monoclinic hafnium oxide [P2₁/c], defect pair of an O vacancy and S on the O site, 3-fold Hf-coordinated O site (mean distance 2.08 Å) and 3-fold Hf-coordinated O site (mean distance 2.08 Å), total magnetic moment 0 μB for q = 0 and 1 μB for q = -1, metastable configuration for q = 0 by DD-r²SCAN + one-dimensional multiphonon theory with HSE06 coupling (remark: one charge is never the lowest (negative U); from an extrapolated curve; near or past the s-wave limit, so it only shows fast capture; such values missed their lab check badly, and real capture can be far faster) => direct multiphonon capture cross-section at 300 K (electron capture at charge 0) 4e-14 cm²